Calculated properties

When a (001)-oriented surface of calcium iridium germanide (CaIr2Ge2) [No. 139] is calculated with r2SCAN, the γ_surf is 1.03 J/m².
We ran r2SCAN+rVV10 on the (210) surface of Mg3CdS4 [P-43m] and found that its γ_surf is 0.96 J/m².
When the (112) surface of Sc5O2 [C2/c] is calculated with r2SCAN, the γ_surf is 1.19 J/m².
When a (131)-oriented surface of Mn-Al compound Mn5Al [No. 65] is calculated with r2SCAN, the γ_surf is 1.62 J/m².
We ran r2SCAN on a (10-1)-oriented surface of thallium hafnium telluride (Tl2HfTe3) [No. 11] and found that its γ_surf is 0.14 J/m².
When the (11-1) surface of Be2Sn2As3P [C2] is calculated with r2SCAN+rVV10, the γ_surf is 1.00 J/m².
We ran r2SCAN on a (111)-oriented surface of AgBiOSe [No. 129] and found that its γ_surf is 0.50 J/m².
We ran r2SCAN on a (010)-oriented surface of Tb(CN2)F [No. 63] and found that its γ_surf is 0.63 J/m².
We ran r2SCAN on a (102)-oriented surface of mercury beryllium sulfide (HgBeS2) [No. 122] and found that its γ_surf is 0.41 J/m².
When the (112) surface of VWNi6 [P4/mmm] is calculated with r2SCAN, the γ_surf is 2.56 J/m².
We ran r2SCAN on the (20-21) surface of Sr3Ga3Ge2TaO14 [P321] and found that its γ_surf is 1.23 J/m².
When a (10-10)-oriented surface of tantalum nitride (Ta3N) [No. 182] is calculated with r2SCAN, the γ_surf is 2.96 J/m².
When a (110)-oriented surface of ordered Cd0.25Zn0.75Te [No. 215] is calculated with r2SCAN, the γ_surf is 0.29 J/m².
When a (201)-oriented surface of hafnium nickel arsenide (HfNi4As2) [No. 136] (NM calculation) is calculated with r2SCAN, the γ_surf is 1.57 J/m².
When a (001)-oriented surface of manganese cobalt silicide (Mn2Co3Si) [No. 65] is calculated with r2SCAN, the γ_surf is 2.41 J/m².
We ran r2SCAN on a (10-12)-oriented surface of strontium chromium rhenium oxide (SrCrReO6) [No. 149] (remark: may be polar) and found that its γ_surf is 0.94 J/m².